- C1 W1 Zr1 (space group No. 156): SCAN density of states within about 0.2 eV of the Fermi level 0.350 states/eV per atom, mean Fermi velocity 2.182 10⁵ m/s
- Ga1 Gd1 In5 Pt3 (space group No. 59): PBE+U magnetic moment 0.72 μB per atom
- zinc metagermanate (ZnGeO3) (space group No. 15), ε_[001] = +2.4%, uniaxial: DFT (PBE) computed smallest direct gap 2.255 eV
- indium(II) telluride (InTe), 2D form, lattice fixed to that of InSe: DFT (PBE) electron affinity 3.74 eV
- S4 W1 Zr1 (space group No. 187): PBE+D3(BJ) bulk modulus 54 GPa
- ordered Sc0.25Ga0.5Al0.25N (space group No. 111): PET-MAD-S 1.6 (machine-learned potential) elastic constant C44 120.1 GPa
- Ca1 O7 Sr2 Ti2 (space group No. 107): rigid-ion Morse (force field) bulk modulus 142 GPa
- alpha-quartz-type iron(III) phosphate, -1% (11-20) biaxial strain: PBE0 (remark: not the ground state) computed band gap 4.80 eV
- thenardite (anhydrous sodium sulfate), +3% (001) biaxial strain: DFT (r2SCAN) mean in-plane stress, positive in tension 2.503 GPa
- O3 Sn1 Ti1 (space group No. 38): DFT (r2SCAN) hole mass (harmonic mean over directions) 0.485 m_e
- ZnTiIr2 (space group Fm-3m), -1.6% biaxial strain in the (111) plane: DFT (PBE) energy relative to the unstrained cell 10.73 meV/atom, mean in-plane stress, positive in tension -7.623 GPa
- Al2 Ga1 In3 N6 (space group No. 156), ordering with P3m1 symmetry, 12% of pairs unlike: SCAN (remark: doubtful: it includes the strain energy of another functional's geometry) energy relative to the P3m1 order with 25% unlike pairs -2.346 meV/atom
- GaAl2P2As (space group Imm2): DFT (PBE) (remark: without LO-TO splitting) highest zone-center phonon 424 cm⁻¹
- F1 H1 Zn1 (space group No. 216): hybrid DFT (HSE06) computed smallest direct gap 3.504 eV
- LiPdIn2 (space group Fm-3m): DFT (PBEsol) volume 17.2 Å³ per atom
- Al1 N3 Sc1 Y1 (space group No. 156): PET-OMat-S (machine-learned potential) bulk modulus 186 GPa